Calculated properties

## Mn2NiPdAl4 in Pmmm
DFT (PBEsol) results
density of states within about 0.4 eV of the Fermi level: 0.527 states/eV per atom
spin polarisation near the Fermi level: -32.19 %
largest spin moment on one atom: 2.103 μB

## CoGe2 in Cmce, +4.5% biaxial strain parallel to (100), zero out-of-plane strain
DFT (r2SCAN) results
density of states within about 0.4 eV of the Fermi level: 0.504 states/eV per atom
energy relative to the unstrained cell: 53.12 meV/atom
mean in-plane stress, positive in tension: 12.12 GPa

## VSn4S6Se4 in P3m1
r2SCAN+rVV10 results
density of states within about 0.4 eV of the Fermi level: 0.205 states/eV per atom
spin polarisation near the Fermi level: 70.60 %
largest spin moment on one atom: 1.622 μB

## NiPtAg4Cu10 in Pm, [001] axis strained uniaxially by -1.5%
DFT (PBEsol) results
density of states within about 0.4 eV of the Fermi level: 0.397 states/eV per atom
energy relative to the unstrained cell: 1.756 meV/atom
uniaxial stress, positive in tension: -2.885 GPa